Simulation summary

Within r2SCAN+rVV10, scandium-doped wurtzite GaN (8.33% of cation sites) ((0001) film, in-plane biaxial strain -3%, a single quasi-random Ga44Sc4N48 configuration) is found to have a volume per cation site of 22.12 Å3, a ratio of lattice constants c/a of 1.699, a mean internal coordinate u of 0.3694 and a mean in-plane stress (tensile positive) of -13.7 GPa.

Within r2SCAN+rVV10, magnesium-doped wurtzite ZnO (33.3% of cation sites) ((0001) film, in-plane biaxial strain +2%, a single quasi-random Zn32Mg16O48 configuration) is found to have a volume per cation site of 23.77 Å3, a ratio of lattice constants c/a of 1.523, a mean internal coordinate u of 0.3954 and a mean in-plane stress (tensile positive) of 3.8 GPa.

La-doped polar orthorhombic Hf0.5Zr0.5O2 (Pca2₁) with La on 18.8% of cation sites and charge-compensating vacancies on 4.69% of O sites (relaxed lattice parameters and positions (zero stress), one Hf13Zr13La6O61 SQS, no configurational averaging) was studied in r2SCAN+rVV10 (remark: the polar phase is strongly distorted), where its volume per cation site equals 35.39 Å3 and its average anion off-centering along the polar direction, relative to the fluorite sites equals 0.232 Å.

Within r2SCAN+rVV10, polar orthorhombic (Pca21) HfO2 with Sm on 18.8% of the cation sites and compensating vacancies on 4.69% of the O sites (stress-free, one quasi-random Hf26Sm6O61 cell) (remark: the polar phase is strongly distorted) is found to have a volume per cation site of 34.49 Å3 and an average anion off-centering along the polar direction, relative to the fluorite sites of 0.184 Å.

Sc-doped antipolar orthorhombic Pbca HfO2 with 18.8% Sc on the cation sites and 4.69% charge-compensating O vacancies on the O sites (relaxed lattice parameters and positions (zero stress), one Hf26Sc6O61 SQS, no configurational averaging) was studied in r2SCAN+rVV10, where its volume per cation site equals 32.79 Å3.

monoclinic Hf0.5Zr0.5O2, space group P21/c, doped with calcium (3.12% of cation sites) and containing 1.56% compensating oxygen vacancies (epitaxially strained to the (111) plane of the polar phase at +2% biaxial strain, in its own lowest-energy orientation, single Zr16Hf15CaO63 SQS) was studied in r2SCAN+rVV10, where its volume per cation site equals 33.73 Å3 and its mean in-plane stress (tensile positive) equals -2.0 GPa.

In-doped polar orthorhombic HfO2 (Pca2₁) with In on 6.25% of cation sites and charge-compensating vacancies on 1.56% of O sites (unstressed, a single quasi-random Hf30In2O63 supercell, uniform P reversal in which polar and spacer layers trade places) was studied in r2SCAN+rVV10 (remark: another path to the same state is lower), where its volume per cation site at the transition state equals 35.42 Å3 and its calculated VBM–CBM gap (at the transition state) equals 3.9 eV.

Al-doped polar orthorhombic HfO2 (Pca2₁) with Al on 6.25% of cation sites and charge-compensating vacancies on 1.56% of O sites (biaxially strained (-1%) (001) film, single Hf30Al2O63 SQS, coherent polarization reversal by exchange of the polar and nonpolar spacer layers) was studied in r2SCAN+rVV10, where its volume per cation site at the transition state equals 32.40 Å3 and its calculated VBM–CBM gap (at the transition state) equals 4.5 eV.